{"formula": "ZnSb2Te4", "sg": "#166", "xc": "r2SCAN+rVV10", "bulk modulus [GPa]": 34}